First-principles data

formula & space group & case & theory & remark & principal ¹⁷⁷Hf hyperfine value (smallest in size) [MHz] & principal ¹⁷⁷Hf hyperfine value (middle in size) [MHz] & principal ¹⁷⁷Hf hyperfine value (largest in size) [MHz] \\
\hline
orthorhombic HfO$_2$ & No. 29 & Mg–C complex ($\mathrm{Mg_{Hf}}$–$\mathrm{C_{O}}$), charge +1, spin 1/2, on the O site with 3 Hf at a mean 2.10 Å, about C1 symmetry, nucleus: Hf with 6 O at 2.10 to 2.26 Å and 1 C at 2.26 Å, 2.26 Å from the atom with the most spin & HSE06 & the electron may be partly the host's own; the isotropic part lacks core polarization & 0.13 & -13.2 & -14.0 \\